AuCuSi₂Y (I4̄m2), (100) face, film 12.1 angstroms in thickness
functional: PET-OMAD-S (machine-learned potential)
surface energy σ: 1.44 J/m²

hcp Al (P63/mmc), (10-11) surface, 6.5 Å film
functional: EAM (force field)
surface energy σ: 0.90 J/m²
expt.: Al (Fm-3m): mean surface energy = 0.98 J/m²

Ni₂Si₂Zr (I4/mmm), substitutional As on the Ni site, 1 in every 10 substituted
functional: r²SCAN
unit cell dimension a: 3.754 Å
cell length c: 9.797 Å
⟨d⟩ from the doped site to its 4 NNs: 2.453 Å
relative change in mean atomic volume: 1.811 %

WReS2Se2 (Cm)
functional: MS-B86bl
R(589 nm): 33.20 %
index of refraction at 589 nm: 3.561
extinction coefficient k at 589 nm: 0.723
index of refraction at 193 nm: 1.958
extinction coefficient k at 193 nm: 2.335

TaTi (P4/nmm), (100) face, film 14.7 angstroms in thickness
functional: r2SCAN+SOC
work function φ: 3.53 eV

BiSbSc₂ (R3̄m), neutral vacancy on the Sc sublattice, 28-site supercell, all Δμ = 0 relative to the elemental phases
functional: BEEF-vdW
remark: doubtful: it includes the strain energy of another functional's geometry
energy of formation: 2.84 eV

InScSe₃Zn (P2₁/m)
functional: PBEsol
cell volume per atom: 24.4 A^3/atom

MgTaTi (P4/nmm)
functional: EAM (force field)
bulk modulus B0: 77 GPa

ZrRh5P (P4/mmm), neutral Rh vacancy (12-fold site), 28-atom cell, from the pure elements
functional: SG4
energy of formation: 2.43 eV

Sn2Si2CGe3 (Cmm2), neutral Si vacancy (next to 1 C), 32-atom cell
functional: HSE06
calculated electronic gap between occupied and empty levels: 0.000 eV

In₄Pt (P4/nbm)
functional: PBEsol
cell volume per atom: 23.2 A^3/atom

CuO₆PoRa₂ (Fm3̄m), neutral antisite Po on the Cu sublattice, periodic cell with 40 atoms
functional: HSE06
DOS within ~0.4 eV of EF: 0.105 states/eV per atom

AlCoLa₂O₆ (R3̄), (112̄0) face, film 5.4 angstroms in thickness
functional: PBEsol+SOC
remark: doubtful
ionization energy: 4.95 eV

CaMg₁₁Pd (P1̄)
functional: PBEsol
DOS within ~0.4 eV of EF: 0.495 states/eV per atom

Si₃Y₅ (P6₃/mcm), substitutional Ca on the Y site (15-fold site), x_Ca = 5%
functional: r²SCAN
unit cell dimension a: 8.451 Å
cell length c: 6.438 Å
⟨d⟩ from the doped site to its 15 NNs: 3.535 Å
relative change in mean atomic volume: 0.482 %

Ca₂InPt₂ (C2/c), (100) face, film 9.7 angstroms in thickness
functional: HSE06
DOS within ~0.2 eV of EF: 0.420 states/eV per atom